Within MACE-MPA-0 (machine-learned potential), the neutral In vacancy (V_In) (site 1 of 2) in Y2In3Al3N8 in P-4, no. 81 (32 atoms per supercell, pure elements as reference) is found to have an E_form of 3.52 eV.

Within HSE06 hybrid DFT, a neutral Pt interstitial in Zr4PtSi in P4/mcc (24-atom cell, from the pure elements) (remark: doubtful: it includes the strain energy of another functional's geometry) is found to have an E_form of 1.30 eV.

Within r2SCAN+rVV10, a neutral H interstitial defect (H_i) in Rh5GaS8 in F222, no. 22 (28 atoms per supercell, pure elements as reference) is found to have an E_form of -0.32 eV.

The neutral O vacancy (Vac_O) (1-fold site) in SrGeV2O8 in P-3, no. 147 (36 atoms per supercell, pure elements as reference) was studied in DFT (PBEsol), where its E_form equals 4.45 eV.

Within DFT-LDA, a neutral Pt interstitial (Pt_i) in Pt2B in Fddd, no. 70 (B-rich environment, 24 atoms per supercell) (remark: doubtful: it includes the strain energy of another functional's geometry) is found to have an E_form of 2.62 eV.

The neutral F vacancy (V_F) (site 6 of 6) in TlHSnF6 in P1, no. 1 (36 atoms per supercell, pure elements as reference) was studied in DFT-LDA (remark: doubtful: it includes the strain energy of another functional's geometry), where its E_form equals 4.06 eV.

The neutral Mg vacancy (V_Mg) in CsMg2Zn2As3 in Pmmm, no. 47 (32 atoms per supercell, pure elements as reference) was studied in mBEEF (remark: doubtful: it includes the strain energy of another functional's geometry), where its E_form equals 2.96 eV.

The neutral Te vacancy (V_Te) (next to 3 Cd and 1 Hg) in Cd5HgS4Te2 in P1, no. 1 (24 atoms per supercell, pure elements as reference) was studied in DFT (PBEsol), where its E_form equals 1.49 eV.

The neutral Ga vacancy (V_Ga) in In2GaPAs2 in P1, no. 1 (36 atoms per supercell, pure elements as reference) was studied in HSE06 hybrid DFT (remark: doubtful: it includes the strain energy of another functional's geometry), where its E_form equals 4.64 eV.

Within r2SCAN+rVV10, a neutral C interstitial in Tc2P3 in C2/m (30-atom cell, P-rich) (remark: doubtful: it includes the strain energy of another functional's geometry) is found to have an E_form of 3.24 eV.

The neutral Fr vacancy (V_Fr) in Fr2NbSeBr5 in I4mm, no. 107 (36 atoms per supercell, pure elements as reference) was studied in r2SCAN meta-GGA, where its E_form equals 5.01 eV.

A neutral O interstitial defect (O_i) in YPd9In2 in P4/mmm, no. 123 (24 atoms per supercell, pure elements as reference) was studied in DFT (PBEsol), where its E_form equals -0.58 eV.

Within r2SCAN+SOC, the neutral Ge vacancy (V_Ge) (9-fold site) in BaRh6Ge4 in P-6m2, no. 187 (33 atoms per supercell, pure elements as reference) (remark: doubtful: it includes the strain energy of another functional's geometry) is found to have an E_form of 4.48 eV.

A neutral Al vacancy (site 1 of 2) in La3Al4Si6 in P-3m1 (52-atom cell, from the pure elements) was studied in HSE06 hybrid DFT (remark: doubtful: it includes the strain energy of another functional's geometry), where its E_form equals 1.33 eV.

The neutral Cu vacancy (V_Cu) in La2Pd2Cu in Immm, no. 71 (40 atoms per supercell, pure elements as reference) was studied in HSE06 hybrid DFT (remark: doubtful: it includes the strain energy of another functional's geometry), where its E_form equals 1.04 eV.

A neutral Bi-on-Pt antisite (Bi_Pt) (11-fold site) in Pt5SiBi in P4/mmm, no. 123 (28 atoms per supercell, pure elements as reference) was studied in PET-MAD-S 1.6 (machine-learned potential), where its E_form equals 2.26 eV.

Within rVV10, the neutral Se vacancy (V_Se) (site 4 of 5) in TaSn4Se10 in P-3m1, no. 164 (45 atoms per supercell, pure elements as reference) (remark: doubtful: the cells may differ in a second way, such as a distortion that only some of them made, so their differences needn't come from the stated change) is found to have an E_form of 0.77 eV.

Within DFT-LDA, a neutral Na vacancy (site 1 of 2) in Na2CaSnBr6 in R3 (30-atom cell, from the pure elements) (remark: doubtful: it includes the strain energy of another functional's geometry) is found to have an E_form of 3.85 eV.

The neutral Ta vacancy (V_Ta) in Ta3Pd in Pm-3n, no. 223 (Pd-rich environment, 32 atoms per supercell) was studied in DFT (PBEsol), where its E_form equals 2.36 eV.

A neutral Al-on-P antisite (Al_P) (site 3 of 6) in In3GaAl2P6 in Pm, no. 6 (24 atoms per supercell, pure elements as reference) was studied in DFT (PBEsol), where its E_form equals 3.26 eV.

Within SOGGA, the neutral Cd vacancy (V_Cd) (site 2 of 3) in Cd3Hg2Te5 in Cm, no. 8 (30 atoms per supercell, pure elements as reference) (remark: doubtful: it includes the strain energy of another functional's geometry) is found to have an E_form of 2.37 eV.

A neutral S vacancy (site 1 of 10) in Nb4MoS10 in R3m (45-atom cell, from the pure elements) was studied in PET-OMAD-S (machine-learned potential) (remark: doubtful: it includes the strain energy of another functional's geometry), where its E_form equals 2.79 eV.

The neutral In vacancy (V_In) (site 4 of 7) in In7GaSe6S2 in Pm, no. 6 (32 atoms per supercell, pure elements as reference) was studied in rVV10, where its E_form equals 2.28 eV.

Within SevenNet-l3i5 (machine-learned potential), a neutral Ga-on-In antisite (Ga_In) (site 3 of 4) in In4GaAl2N7 in Cm, no. 8 (28 atoms per supercell, pure elements as reference) is found to have an E_form of -1.07 eV.